Calculated properties

Calculations on the CH3NNH adsorbate on Pt(111) with optB88-vdW//rev-vdW-DF2 (remark: the same calculation in rev-vdW-DF2 missed its lab check on binding energies) yield an adsorption free energy in the harmonic approximation at 200 °C and 10 Pa of -0.28 eV, an adsorption free energy in the harmonic approximation at 300 °C and 10 Pa of -0.02 eV and an adsorption free energy in the harmonic approximation at 400 °C and 10 Pa of 0.24 eV. Calculations on the HN(CH3)2 adsorbate on Mo(110) with optB88-vdW//rev-vdW-DF2 (remark: the same calculation in rev-vdW-DF2 missed its lab check on binding energies) yield an adsorption free energy in the harmonic approximation at 200 °C and 10 Pa of -0.07 eV, an adsorption free energy in the harmonic approximation at 300 °C and 10 Pa of 0.18 eV and an adsorption free energy in the harmonic approximation at 400 °C and 10 Pa of 0.43 eV. Calculations on Cu(CH3COCHCOCH3)2 adsorbed on the (111) face of copper (acac: acetylacetonate) with optB88-vdW//rev-vdW-DF2 (remark: the same calculation in rev-vdW-DF2 missed its lab check on binding energies) yield an adsorption free energy in the harmonic approximation at 200 °C and 10 Pa of -0.44 eV, an adsorption free energy in the harmonic approximation at 300 °C and 10 Pa of -0.16 eV and an adsorption free energy in the harmonic approximation at 400 °C and 10 Pa of 0.12 eV. Calculations on the WF6 adsorbate on W(110) with r2SCAN+rVV10//rev-vdW-DF2 (remark: the same calculation in rev-vdW-DF2 missed its lab check on binding energies; an adsorbed state has a lower form, perhaps behind a barrier; some starts fell apart, so it may be short-lived) yield an adsorption free energy in the harmonic approximation at 200 °C and 10 Pa of -0.48 eV, an adsorption free energy in the harmonic approximation at 300 °C and 10 Pa of -0.26 eV and an adsorption free energy in the harmonic approximation at 400 °C and 10 Pa of -0.03 eV. With RPBE//rev-vdW-DF2, we obtain for adsorbed MoO2Cl on silicon-terminated MoSi2(10-11) (hexagonal polymorph) (remark: the same calculation in rev-vdW-DF2 missed its lab check on binding energies) an adsorption free energy in the harmonic approximation at 200 °C and 10 Pa of -1.73 eV, an adsorption free energy in the harmonic approximation at 300 °C and 10 Pa of -1.43 eV and an adsorption free energy in the harmonic approximation at 400 °C and 10 Pa of -1.13 eV. With r2SCAN+rVV10//rev-vdW-DF2, we obtain for SiI3CH3* on Si-terminated HfSi(210) (cell axes b < c < a) (remark: the same calculation in rev-vdW-DF2 missed its lab check on binding energies; an adsorbate has partly split; some starts fell apart, so it may be short-lived) an adsorption free energy in the harmonic approximation at 200 °C and 10 Pa of -1.04 eV, an adsorption free energy in the harmonic approximation at 300 °C and 10 Pa of -0.77 eV and an adsorption free energy in the harmonic approximation at 400 °C and 10 Pa of -0.51 eV. Calculations on ZrI4 adsorbed on Si-terminated ZrSi2(021) (axes c < a < b) with RPBE//rev-vdW-DF2 (remark: the same calculation in rev-vdW-DF2 missed its lab check on binding energies; some starts fell apart, so it may be short-lived) yield an adsorption free energy in the harmonic approximation at 200 °C and 10 Pa of 0.78 eV, an adsorption free energy in the harmonic approximation at 300 °C and 10 Pa of 1.06 eV and an adsorption free energy in the harmonic approximation at 400 °C and 10 Pa of 1.33 eV. Calculations on cyclo-C(CH2)CHCHCHCH adsorbed on Ru(0001) with optB88-vdW//rev-vdW-DF2 (remark: the same calculation in rev-vdW-DF2 missed its lab check on binding energies) yield an adsorption free energy in the harmonic approximation at 200 °C and 10 Pa of -2.23 eV, an adsorption free energy in the harmonic approximation at 300 °C and 10 Pa of -1.94 eV and an adsorption free energy in the harmonic approximation at 400 °C and 10 Pa of -1.66 eV. Calculations on the CF2O adsorbate on Rh(211) with r2SCAN+rVV10//rev-vdW-DF2 (remark: the same calculation in rev-vdW-DF2 missed its lab check on binding energies; some starts fell apart, so it may be short-lived; the slab's lower magnetic state isn't used) yield an adsorption free energy in the harmonic approximation at 200 °C and 10 Pa of 0.12 eV, an adsorption free energy in the harmonic approximation at 300 °C and 10 Pa of 0.38 eV and an adsorption free energy in the harmonic approximation at 400 °C and 10 Pa of 0.64 eV. Calculations on Al(Me-amd)Cl2 adsorbed on Al-terminated θ-CuAl2(001) (Me-amd: N,N'-dimethylacetamidinate) with optB88-vdW//rev-vdW-DF2 (remark: the same calculation in rev-vdW-DF2 missed its lab check on binding energies) yield an adsorption free energy in the harmonic approximation at 200 °C and 10 Pa of -0.31 eV, an adsorption free energy in the harmonic approximation at 300 °C and 10 Pa of 0.05 eV and an adsorption free energy in the harmonic approximation at 400 °C and 10 Pa of 0.40 eV. With optB88-vdW//rev-vdW-DF2, we obtain for TaCp(CO)4 adsorbed on Si-terminated TaSi2(10-12) (remark: the same calculation in rev-vdW-DF2 missed its lab check on binding energies; the surface itself rearranges) an adsorption free energy in the harmonic approximation at 200 °C and 10 Pa of 0.35 eV, an adsorption free energy in the harmonic approximation at 300 °C and 10 Pa of 0.67 eV and an adsorption free energy in the harmonic approximation at 400 °C and 10 Pa of 0.99 eV. Calculations on the adsorbed (CH3)3CNH2 species on the N-terminated (10-11) facet of ε-phase TaN with rev-vdW-DF2 (remark: this method missed its lab check on binding energies) yield an adsorption free energy in the harmonic approximation at 200 °C and 10 Pa of -0.62 eV, an adsorption free energy in the harmonic approximation at 300 °C and 10 Pa of -0.36 eV and an adsorption free energy in the harmonic approximation at 400 °C and 10 Pa of -0.10 eV.